r²SCAN run on Y3W2N6 (I4/mmm, No. 139) finished: imaginary dielectric function ε2 (interband only) at 3 eV = 7.7, imaginary dielectric function ε2 (interband only) at 5 eV = 9.4
r²SCAN run on LuRuGe (Pnma, No. 62) finished: stiffness coefficient c11 = 217 GPa, stiffness coefficient c12 = 88.0 GPa, stiffness coefficient c13 = 91.2 GPa, stiffness coefficient c22 = 211 GPa, stiffness coefficient c23 = 147 GPa, stiffness coefficient c33 = 209 GPa